Simulation summary

We ran r²SCAN on the germanium-zirconium pair (GeAl–ZrAl) in α-Al₂O₃ in R3̄c, no. 167 (charge -2) (remark: such values missed their lab check, which had only other elements) and found that its Al 2p binding-energy shift from the defect-free crystal in the initial-state approximation (average of 3 atoms 3.2 Å from the defect center) is -0.83 eV and its initial-state shift in Al 2p core-electron binding energy (ΔCEBE) from its perfect-crystal value, for a single atom 3.9 Å from the defect center is -0.77 eV.
We ran r²SCAN on the beryllium-titanium pair (BeAl–TiAl) in wurtzite AlN in P6₃mc, no. 186 (charge 0) (remark: such values missed their lab check, which had only other elements) and found that its Al 2p binding-energy shift from the defect-free crystal in the initial-state approximation (average of 2 atoms 2.7 Å from the defect center) is 0.02 eV, its initial-state shift in Al 2p core-electron binding energy (ΔCEBE) from its perfect-crystal value, for a single atom 3.7 Å from the defect center is -0.05 eV, its initial-state shift in Al 2p core-electron binding energy (ΔCEBE) from its perfect-crystal value, for a single atom 4.0 Å from the defect center is -0.18 eV, its Al 2p binding-energy shift from the defect-free crystal in the initial-state approximation (average of 2 atoms 4.3 Å from the defect center) is -0.19 eV and its Al 2p binding-energy shift from the defect-free crystal in the initial-state approximation (average of 2 atoms 4.5 Å from the defect center) is 0.23 eV.